compound & space group & system & theory & remark & result \\
\hline
gaseous SnCl2(NMe2)2 & - & name: dichlorobis(dimethylamido)tin & ωB97M-V//ωB97X-D3(BJ) & - & change in the cation's energy on relaxing from the neutral's geometry -0.73 eV \\
one V adatom on unsupported graphene with a four-atom hole (a C and its three first neighbours) whose 6 dangling bonds are each passivated by one H & - & adsorption minimum, periodically repeated 74-atom sheet & r²SCAN+rVV10 & - & work function (on the atom's side) 3.74 eV \\
bare (0001) face of alpha-phase Al2O3 & - & reaction Al(HCOO)2* + HCOOH(g) → Al(HCOO)3* + H* (on O) at a top Al atom (originally bonded to 3 O), surface unit cell of 1.37 nm² & ωB97M-V//r²SCAN+rVV10 & not checked against measurements & reaction energy of the ligand's uptake -2.21 eV \\
amorphous phase of InGaZnO4 (3 K/ps quench) & - & O atom (bonded to 2 In and 1 Ga; 3.15 Å from the defect) at an O vacancy (charge 0; the missing O was bonded to 1 In and 2 Ga; nearest metals Ga at 1.5 Å, Ga at 1.7 Å, In at 2.4 Å, In at 3.2 Å and Ga at 3.6 Å) & r²SCAN & such values missed their lab check; a learned potential made the glass & quadrupole coupling C_Q of ¹⁷O 5.47 MHz; field-gradient asymmetry η 0.39 \\
gaseous CF2ClBr & - & name: bromochlorodifluoromethane & ωB97X-D3(BJ) & - & largest Cl-C-F angle 110 degrees; F-C-F angle 108 degrees \\
HNC⁺ + H dissociation pathway of isolated HCNH⁺ & - & parent molecule: iminomethyl radical & ωB97M-V//ωB97X-D3(BJ) & not checked against measurements & dissociation energy at 0 K 6.48 eV \\
CH3C(C)CHC(C)CH3 on Ru(0001) with 3.9 preadsorbed N atoms per nm² & - & 1.02 nm² surface supercell & r²SCAN+rVV10//rev-vdW-DF2 & the same calculation in rev-vdW-DF2 missed its lab check on clean surfaces; the layer rearranges into a higher form than its reference, and a lower one may exist; the search may have missed a lower arrangement of the layer & formation energy (against CH4(g) and H2(g)) 6.34 eV; change in adsorption energy from the clean surface (positive if weaker) 1.10 eV \\
c-boron nitride & - & substitutional Zn impurity at the B site, in its lowest form at each charge & r²SCAN & not checked against measurements & lowest principal value of the elastic dipole (positive if it expands the crystal) (charge +1, Fermi level at the valence band top) 20.5 eV; middle principal value of the elastic dipole (positive if it expands the crystal) (charge +1, Fermi level at the valence band top) 21.0 eV; highest principal value of the elastic dipole (positive if it expands the crystal) (charge +1, Fermi level at the valence band top) 28.0 eV \\
α-quartz SiO2 & P3221 & Cr on Si's site, charge 0, spin 1, about C2 symmetry, nucleus: Cr with 4 O at 1.74 Å, part of the defect and with the most spin & r²SCAN on HSE06 geometries & - & net spin on the atom (in its Voronoi cell) 1.776 electrons \\
reaction Ti(N(CH3)2)2* → Ti(CH3NCH2)(N(CH3)2)* + H* on Si-terminated C54-TiSi2(111) & - & - & harmonic transition-state theory on optB88-vdW//rev-vdW-DF2 & the same calculation in rev-vdW-DF2 missed its lab check on barriers; the barrier may be too low, as DFT didn't follow the whole path & log10 of the forward rate constant in s⁻¹ (200 °C) 3.7; log10 of the forward rate constant in s⁻¹ (300 °C) 5.3; log10 of the forward rate constant in s⁻¹ (400 °C) 6.4; log10 of the backward rate constant in s⁻¹ (300 °C, per site at unit coverages) 7.5 \\
gaseous NHF & - & name: fluorohydridonitrogen & ωB97M-V//ωB97X-D3(BJ) & not checked against measurements & vertical ionization energy 12.05 eV; vertical electron affinity 0.47 eV; adiabatic electron affinity (the anion is in loosely held pieces) 1.19 eV; anion vertical detachment energy (the anion is in loosely held pieces) 4.07 eV \\
CH3NHCH2 adsorbed on the W (110) facet & - & - & rev-vdW-DF2 & - & shortest bond from adsorbate C to surface W 2.27 Å; shortest bond from adsorbate N to surface W 2.23 Å; longest C-H bond length within the adsorbate 1.13 Å; longest C-N bond length within the adsorbate 1.50 Å; N-H bond length within the adsorbate 1.03 Å \\
adsorbed palladium cluster of 6 atoms on the clean Ti-terminated TiN(111) surface & - & minimum-energy configuration found, non-reacted with the surface & RPBE & the same calculation in r2SCAN+rVV10 missed its lab check; a larger cell may hold a lower, longer shape; the program warned about an electronic state; the slab's magnetism may be an artefact & binding energy per atom against isolated adatoms (positive if bound) 0.14 eV; energy to detach one atom as an isolated adatom 0.32 eV \\
Si-Ge cleavage by aqueous HF/CH3COOH in a SiH2(GeH3)-GeH3 cluster representing SiGe & - & associative mechanism, 3 additional explicit waters, preformed etchant complex at 1 mol/L & r²SCAN-D4/SMD//B3LYP-D4 & this method missed its lab check & Gibbs energy of the reactant complex relative to the separated reactants (25 °C) 32.9 kJ/mol; Gibbs energy of the first transition state relative to the separated reactants (Si-F forms and 2 H transfers, 25 °C) 71.7 kJ/mol; Gibbs energy of the first intermediate relative to the separated reactants (adduct, 25 °C) 73.1 kJ/mol; Gibbs energy of the second intermediate relative to the separated reactants (with the bond broken and a new group on the center, 25 °C) 94.5 kJ/mol; Gibbs energy of the product complex relative to the separated reactants (25 °C) -25.8 kJ/mol \\
bare Mo(110) & - & reaction MoOCl4 → MoCl4* + O* at a full inhibitor layer of 3-hexyne (bound by hexyne → C6H9* + ½ H2; 3.3 per nm²), 1.54 nm² cell, gas at 10 Pa & transition-state theory on optB88-vdW//r²SCAN+rVV10 & not checked against measurements; from a constrained structure, not a true saddle; with estimated vibrations & log10 of the reverse rate constant in s⁻¹ (400 °C) 10.2 \\
gas-phase ligand exchange between MoF6 and TiCl4 to form MoClF5 and TiCl3F & - & - & PW6B95-D3(BJ)//ωB97X-D3(BJ) & not checked against measurements & transition-state enthalpy at 298 K (relative to the separated reactants, singlet path, step 2 of 2) 35.8 kJ/mol \\
gaseous AlMe2(SMe) & - & name: (methanethiolato)dimethylaluminium & ωB97X-D3(BJ) & - & Hirshfeld charge on the Al atom 0.52 e; Hirshfeld charge on each methyl ligand -0.17 e; Hirshfeld charge on the methanethiolato ligand -0.17 e \\
gaseous Ti(vinyl)3 & - & name: trivinyltitanium & ωB97M-V//ωB97X-D3(BJ) & not checked against measurements & adiabatic ionization energy 6.24 eV \\
polar orthorhombic (Pca21) ZrO2 with Ga on 6.25% of the cation sites and F on 3.12% of the anion sites & - & fully relaxed (zero stress), one Zr30Ga2O62F2 SQS realization, single ferroelectric domain, Voigt axes 1 ∥ long lattice vector and 3 ∥ P counted from fluorite & DFT-LDA & not checked against measurements & piezoelectric constant d33 -3.1 pm/V; piezoelectric constant d31 -2.3 pm/V; piezoelectric constant d32 -2.7 pm/V; piezoelectric constant d15 -4.9 pm/V; piezoelectric constant d24 11.0 pm/V; piezoelectric constant d33,f of a clamped film (along c) -4.77 pm/V \\
a-HfO2 slab with 6.7 surface OH per nm² & - & reaction O-H* + Hf(MeCp)2Me2 → O-Hf(MeCp)2Me* + CH4 (Hf(MeCp)2Me2 = dimethylbis(methylcyclopentadienyl)hafnium) at a full inhibitor layer of aniline (bound by aniline + OH* → C6H6N* + H2O; 4.2 per nm²), less one molecule per cell,, 1.19 nm² supercell, gas pressure 10 Pa & transition-state theory on ωB97M-V//r²SCAN+rVV10 & not checked against measurements; a surface atom is drawn up, over an unknown barrier; an unconfirmed saddle; one patch of a glass that a learned potential made; with estimated vibrations & log10 of the net rate per site in s⁻¹, ignoring competing reactions (150 °C) -18.4; log10 of the net rate per site in s⁻¹, ignoring competing reactions (250 °C) -15.5; log10 of the net rate per site in s⁻¹, ignoring competing reactions (350 °C) -13.5 \\
amorphous In-Ga-Zn oxide (In:Ga:Zn = 1:1:4) & - & Zn atom (bonded to 4 O; 3.43 Å from the defect) at an O vacancy holding one H (charge +1; as H on metal; the missing O was bonded to 4 Zn; nearest metals Zn at 2.1 Å, Zn at 2.3 Å, Zn at 2.4 Å, Zn at 2.6 Å and Zn at 3.3 Å) & LAK on r²SCAN geometries & such values missed their lab check; a learned potential made the glass; includes a lasting rearrangement of the glass; the sign means little, as η is near 1 & quadrupole coupling C_Q of ⁶⁷Zn 14.9 MHz \\
the reaction Zr(N(CH3)2)* + H* → Zr* + HN(CH3)2* on Si-terminated ZrSi2(021) (axes c < a < b) & - & - & r²SCAN+rVV10//rev-vdW-DF2 & this method puts whole depositions too far uphill & reaction energy (each species adsorbed separately) 0.98 eV \\
unfunctionalized (0001) face of hexagonal La2O3 & - & surface O atom (bonded to 6 La; 2.0 Å below the adsorbate-free surface's top heavy atom) beside the adsorbed product of the step MoO2Cl2 → MoO2Cl* + Cl*, adsorption density 0.83 nm⁻² & HSE06 ΔSCF on r²SCAN+rVV10 geometries & its lab check passed, but had no case like this; the substrate's O line converged slowly; the product may have lower forms; a little less sure, as it converged slowly & core-level O 1s binding-energy shift (relative to the substrate's own line) -0.36 eV \\
PtAl & P2_13 & isolated 1.46 nm thick (100) slab, 12-atomic-layer slab, Al/Pt termination on both sides, each cleaved 0.92 Å above the next Al/Pt layer, in-plane current along the less conductive <100> direction at 300 K & RPBE on rescaled r²SCAN geometries & not checked against measurements & ballistic conductance per width (Fermi level shifted by -0.2 eV) 4.88 G₀/nm; ballistic conductance per width (Fermi level shifted by -0.1 eV) 5.27 G₀/nm; ballistic conductance per width (Fermi level shifted by +0.1 eV) 5.26 G₀/nm; ballistic conductance per width (Fermi level shifted by +0.2 eV) 6.16 G₀/nm \\
gaseous ZrCl2(OMe)⁺ & - & singlet, cation of: dichloro(methoxo)zirconium & ωB97X-D3(BJ) & - & Zr-Cl distance (center to ligand) 2.276 Å; Zr-O distance 1.825 Å; Cl-Zr-Cl angle 112 degrees; smallest Cl-Zr-O angle 109 degrees; largest Cl-Zr-O angle 110 degrees \\
water-solvated [BaF(OH)(H2O)7] complex & - & distorted tricapped trigonal prismatic, singlet & B3LYP-D4/C-PCM with no outer waters & - & bond length from Ba to F 2.723 Å; bond length from Ba to hydroxide 2.630 Å; shortest bond length from Ba to water 2.871 Å; longest bond length from Ba to water 3.028 Å \\
bare SrO-terminated tetragonal SrTiO3(001) & - & etch step *OH + *OH → *O + H2O(g) (H2O forming from OH and a neighbouring OH; once the site has reacted with 2 HCl), surface unit cell of 1.21 nm² & rev-vdW-DF2//r²SCAN+rVV10 & not checked against measurements; the product is barely a minimum & desorption energy of the gaseous product 1.00 eV \\
Sb-substituted polar orthorhombic ZrO2 with Sb on 18.8% of cation sites and 4.69% of the O sites vacant to compensate it & - & fully relaxed (zero stress), one Zr26Sb6O61 SQS realization, single ferroelectric domain, Voigt axes 1 ∥ long lattice vector and 3 ∥ P counted from fluorite & r²SCAN+rVV10 & not checked against measurements & elastic constant C44 74 GPa; elastic constant C55 58 GPa; elastic constant C66 91 GPa \\
wurtzite-type GaN with indium substituted on 25% of the cation sites & - & unstressed, disorder represented by a single Ga36In12N48 quasirandom cell & DFT-LDA & not checked against measurements & static permittivity perpendicular to c (at fixed strain) 10.64; static permittivity along c (at fixed strain) 11.78 \\
non-crystalline In–Ga–Zn oxide with [In]:[Ga]:[Zn] = 1:2:1 & - & O atom (bonded to 1 In, 2 Ga and 1 Zn; 2.81 Å from the defect) at interstitial H (charge -1; as H on metal; nearest metals Zn at 1.6 Å, In at 1.9 Å, Ga at 2.8 Å, In at 2.9 Å and In at 2.9 Å) & HSE06 on r²SCAN geometries & such values missed their lab check; a learned potential made the glass; usually not the lowest form at this charge; the sign means little, as η is near 1 & quadrupole coupling C_Q of ¹⁷O -2.44 MHz \\
primitive tetragonal LuRh4B4 & - & after r2SCAN structural relaxation & HSE & - & ballistic conductance per area (across the (001) plane) 0.459 ×10¹⁵ S/m²; ballistic conductance per area (across the (100) plane) 0.530 ×10¹⁵ S/m²; ballistic conductance per area (across the (110) plane) 0.514 ×10¹⁵ S/m²; ballistic conductance per area (across the (101) plane) 0.548 ×10¹⁵ S/m²; ballistic conductance per area (across the (111) plane) 0.543 ×10¹⁵ S/m² \\
non-crystalline In–Ga–Zn oxide with [In]:[Ga]:[Zn] = 2:1:3 & - & H atom (of a hydroxyl; nearest O at 0.980 and 2.34 Å; its O has Zn at 2.00 Å (which has 4 O), In at 2.14 Å (5 O), In at 2.15 Å (5 O); H at 1.58 Å) at an O vacancy holding two H (charge +2; as one H on metal and a hydroxyl; the missing O was bonded to 1 In and 3 Zn; nearest metals Zn at 1.7 Å, Zn at 2.2 Å, Zn at 2.2 Å, In at 2.5 Å and Zn at 3.0 Å) & LAK on r²SCAN geometries & such values missed their lab check, which had only other elements; a learned potential made the glass & quadrupole coupling C_Q of ²H 0.247 MHz; field-gradient asymmetry η 0.05 \\